DFT results

r2SCAN+rVV10 gives Rb8SnO6 in P63cm, #185 a heat of formation of -1.43 eV per atom.

r2SCAN gives LaGa2Al3 in C2/m, #12 an interband imaginary permittivity ε″ at 0.5 eV of 82, an interband imaginary permittivity ε″ at 0.75 eV of 70, an interband imaginary permittivity ε″ at 1 eV of 53, an interband imaginary permittivity ε″ at 1.25 eV of 46, an interband imaginary permittivity ε″ at 1.5 eV of 38 and an interband imaginary permittivity ε″ at 2 eV of 28.